AuGaTe2 (I-42d, #122), on the lattice of AgGaTe2
functional: HISS
calculated smallest direct gap: 0.525 eV

Ca2CuAl3 (R-3m, #166)
functional: r²SCAN
calculated band gap: 0.0 eV

MnRuAs4 (P2/m, #10)
functional: vdW-DF-cx
remark: doubtful: it includes the strain energy of another functional's geometry
formation energy: -0.3 eV per atom

TiS2 (P21/c, #14)
functional: PBEsol
remark: without LO-TO splitting
highest zone-center phonon frequency: 420 cm⁻¹

AlB2-type TaB2 (P6/mmm, #191)
functional: PBEsol
remark: doubtful: two programs disagree under PBEsol
resistivity at 300 K: 10 μΩ cm
observed: resistivity 14 μΩ cm (298 K, probably sintered sample)

SrSbBiO6 (P312, #149)
functional: PBEsol
mean electron effective mass: 0.43 electron masses

K2ScRuO6 (Fm-3m, #225)
functional: PET-OMAD-S (machine-learned potential)
bulk modulus: 138 GPa

LuScO2S (P4mm, #99), on the lattice of LaScO2S
functional: rSCAN
calculated band gap: 3.4 eV